First-principles data

Crystal	Theory	Remark	Result
hexagonal WS2(0001) covered by tetragonal SrGa4(101)	r2SCAN+rVV10 with HSE06 band edges	this method failed a lab check: a barrier's change between two metals on one substrate	electron barrier 0.38 eV; hole barrier 1.13 eV
tetragonal YSi2(001)/rhombohedral Ba2NF(10-14) junction	r2SCAN+rVV10	this method failed a lab check: work of separation	work of separation 1.60 J/m²